{"compound": "YMnPaO6", "space_group": "P312", "method": "r2SCAN+U", "electron mass (in the ab plane) [m_e]": 16, "electron mass (along c) [m_e]": 45}
{"compound": "monoclinic FrO5Rb5Zn2", "space_group": "Cm, no. 8", "method": "r²SCAN", "electron mass (along [101]) [m_e]": 0.34, "electron mass (along b) [m_e]": 0.37, "electron mass (at 2° from [10−1]) [m_e]": 0.43}
{"compound": "orthorhombic As2O12Zn7", "space_group": "Imma, no. 74", "method": "r²SCAN", "electron mass (along a) [m_e]": 0.27, "electron mass (along b) [m_e]": 0.28, "electron mass (along c) [m_e]": 0.29}
{"compound": "AgZnInTe3", "space_group": "Cm", "method": "r2SCAN+rVV10", "electron mass (along b) [m_e]": 0.084, "electron mass (normal to the ab plane) [m_e]": 0.094, "electron mass (along a) [m_e]": 0.10}
{"compound": "monoclinic Ca3Cl8Ga2", "space_group": "C2/m, no. 12", "method": "r2SCAN+rVV10", "electron mass (along b) [m_e]": 0.57, "electron mass (at 24° from [101]) [m_e]": 0.68, "electron mass (at 17° from [10−1]) [m_e]": 1.3}
{"compound": "trigonal Br9Cs3PbSr2", "space_group": "P-3m1, no. 164", "method": "r2SCAN+rVV10", "electron mass (in the ab plane) [m_e]": 0.50, "electron mass (along c) [m_e]": 2.3}
{"compound": "triclinic C15H10ClFO3S", "space_group": "P-1, no. 2", "method": "r2SCAN+rVV10", "electron mass (at 8° from b) [m_e]": 3.6, "electron mass (at 12° from the normal to the bc plane) [m_e]": 10, "electron mass (at 14° from the normal to the ab plane) [m_e]": 28}
{"compound": "Mg2In3CrS8", "space_group": "R-3m", "method": "r²SCAN", "electron mass (in the ab plane) [m_e]": 1.1, "electron mass (along c) [m_e]": 5.1}
{"compound": "rhombohedral F12Fr2Mo3Na", "space_group": "R-3m, no. 166", "method": "r2SCAN+U", "electron mass (in the ab plane) [m_e]": 0.55, "electron mass (along c) [m_e]": 0.74}
{"compound": "monoclinic Ac2BiRb3Se6", "space_group": "C2/m, no. 12", "method": "r2SCAN+rVV10", "electron mass (at 5° from the normal to the ab plane) [m_e]": 0.65, "electron mass (at 5° from a) [m_e]": 1.2, "electron mass (along b) [m_e]": 1.2}
{"compound": "orthorhombic rubidium fluoroborate (RbBF4)", "space_group": "Cmcm, no. 63", "method": "r²SCAN", "electron mass (along a) [m_e]": 0.63, "electron mass (along c) [m_e]": 0.63, "electron mass (along b) [m_e]": 0.65}
{"compound": "trigonal Cl6CuTl2V", "space_group": "P-3m1, no. 164", "method": "r2SCAN+U+rVV10", "electron mass (in the ab plane) [m_e]": 2.4, "electron mass (along c) [m_e]": 2.1}
{"compound": "orthorhombic AgF3Zn", "space_group": "Cmcm, no. 63", "method": "r²SCAN", "electron mass (along b) [m_e]": 0.47, "electron mass (along c) [m_e]": 0.48, "electron mass (along a) [m_e]": 0.52}
{"compound": "tetragonal GeMnNa2Se4", "space_group": "I-4, no. 82", "method": "r2SCAN+rVV10", "electron mass (in the ab plane) [m_e]": 1.3, "electron mass (along c) [m_e]": 1.8}
{"compound": "triclinic C26H30Cu2N4O10", "space_group": "P-1, no. 2", "method": "r2SCAN+rVV10", "electron mass (at 7° from a) [m_e]": 41}
{"compound": "orthorhombic NaSi2O4(OH)·H2O", "space_group": "Fdd2, no. 43", "method": "r²SCAN", "electron mass (along a) [m_e]": 0.51, "electron mass (along c) [m_e]": 0.51, "electron mass (along b) [m_e]": 0.51}